DFT results

formula & symmetry & case & method & remark & result \\
\hline
TiMoN$_2$ & #156 & -3% isotropic strain within the (10-10) plane & WC & - & density of states within about 0.4 eV of the Fermi level 0.407 states/eV per atom \\
Te$_2$SO$_9$ & #65 & at a pressure of 16 GPa & DFT (PBE) & - & calculated band gap 0.00 eV \\
TmHoMnB$_2$ & #62 & - & DFT (PBE) & - & formation energy -0.10 eV per atom \\
InGaAlAs$_3$ & #156 & fixed InGaAlP$_3$ cell & HSE03 & - & calculated smallest direct gap 1.385 eV \\
YTlO3 & R32 & - & r2SCAN+D3(BJ) & - & hole mass (harmonic mean over directions) 1.855 m_e; shear modulus (Hill average) 43.87 GPa; Young's modulus (Hill average) 119.4 GPa; elastic constant C11 233.0 GPa; elastic constant C12 136.3 GPa \\
GaAlAsSb & #25 & - & SevenNet-0 (machine-learned potential) & without LO-TO splitting & highest zone-center phonon 302 cm⁻¹ \\
face-centered cubic aluminium & - & - & DFT (PBEsol) & doubtful & mean Fermi velocity 14.95 10⁵ m/s \\
Al$_2$B$_2$N$_3$P & #25 & at a pressure of 2 GPa & GLLB-SC & doubtful & hole mass (harmonic mean over directions) 1.021 m_e \\
Pb$_5$Se$_3$Te$_2$ & #12 & -2.4% isotropic strain within the (0001) plane & PET-OMat-S (machine-learned potential) & - & volume 31.4 Å³ per atom \\
Mg2Pb3S4Se & Imm2 & +0.75% shear strain between [001] and [100] & DFT (PBEsol) & - & calculated smallest direct gap 1.005 eV \\
TiNb$_3$CN$_3$ & #123 & +1% isotropic strain within the (001) plane & r2SCAN meta-GGA & - & strain normal to the (001) plane -0.706 % \\
WMoO$_6$ & #123 & - & vdW-DF-cx & - & volume 13.9 Å³ per atom \\
TiWO5 & Pmn21 & +0.5% biaxial strain in the (010) plane & DFT (PBE) & - & volume 13.5 Å³ per atom \\
ScAlN$_2$ & #166 & +1% [11-20] uniaxial strain & rSCAN & - & calculated smallest direct gap 2.977 eV \\
WMoSe3Te & - & sheet & HSE06 hybrid DFT & doubtful & electron affinity 3.84 eV \\
CaHfO$_2$F$_2$ & #160 & - & DFT (PBE) & - & calculated smallest direct gap 5.665 eV \\
MoReS2Te2 & P3m1 & +1.6% uniaxial strain along [0001] & PBE+D3(BJ) & - & lattice constant a 3.276 Å; lattice constant c 13.08 Å; density 8.214 g/cm³; mean distance to the nearest neighbour 2.507 Å; shortest distance from Re to its first shell of neighbours 2.363 Å; longest distance from Re to its first shell of neighbours 2.363 Å \\
PdAu$_2$Sn$_2$Sb & #115 & - & DFT-LDA & - & density 10.70 g/cm³; mean distance to the nearest neighbour 2.781 Å; lattice constant a 4.598 Å; lattice constant c 6.311 Å; mean distance from the Sn site to its 4 nearest neighbours 2.788 Å \\
Ba$_2$CuCl$_4$I$_2$ & #139 & - & DFT (PBE) & - & calculated band gap 0.00 eV \\
MgAu2SiS4 & Pmn21 & - & r2SCAN+D4 & doubtful & electron effective mass 0.59 electron masses \\
Hf$_6$S$_{10}$TeSe & - & freestanding sheet, +2% in-plane biaxial strain & GLLB-SC & - & calculated smallest direct gap 1.828 eV \\
LaMn4Al8 & I4/mmm & -2.25% biaxial strain in the (001) plane & DFT (PBEsol) & - & density of states within about 0.4 eV of the Fermi level 0.717 states/eV per atom; spin polarisation near the Fermi level -15.32 %; largest spin moment on one atom 2.045 μB; energy relative to the unstrained cell 13.91 meV/atom; mean in-plane stress, positive in tension -6.448 GPa \\
21R-carborundum & #160 & +0.8% isotropic strain within the (0001) plane & PET-OMat-S (machine-learned potential) & - & energy relative to the unstrained cell 2.311 meV/atom; mean in-plane stress, positive in tension 4.367 GPa \\
MgCd$_5$As$_4$ & #111 & - & DFT (PBE) & - & volume 26.5 Å³ per atom \\